{"formula": "R-3m KBiS2(10-11) covered by R-3m Bi2Te3(0001)", "xc": "r2SCAN+rVV10", "work of separation [J/m²]": 0.21, "shortest distance across [Å]": 3.33, "interface dipole [eV]": 0.28}
{"formula": "F-43m CdTe(110) covered by P-6m2 ZrTe(10-10)", "xc": "r2SCAN+rVV10", "remark": "this method failed a lab check: work of separation", "work of separation [J/m²]": 0.21}